Formula, Space group, Theory, Result
Zn₅Ni₆Ge, #71, DFT-r2SCAN, minimum nickel–germanium bond distance d_min 2.43 angstrom; minimum nickel–zinc bond distance d_min 2.46 angstrom
Al₄Au₂Ca, #62, DFT-r2SCAN, minimum gold–aluminum bond distance d_min 2.60 angstrom; minimum calcium–aluminum bond distance d_min 3.05 angstrom